Computed values

| Formula | Case | Functional | Remark | Core-level Rh 3d5/2 binding energy (from the Fermi level, calibrated to one measured line) [eV] | Core-level Rh 3d5/2 binding-energy shift (relative to the substrate's own line) [eV] |
|---|---|---|---|---|---|
| bare Rh(111) | surface Rh atom (bonded to 9 Rh, and to Cl of the adsorbate; level with the adsorbate-free surface's top heavy atom; one of 4 alike) beside intact adsorbed WCl5, coverage 1.01 per nm² | PBEsol ΔSCF on r2SCAN+rVV10 geometries | its lab check passed, but had no case like this; includes a rearrangement of the slab; may be in another magnetic state; at best metastable, as a reacted form is lower | 306.82 | -0.40 |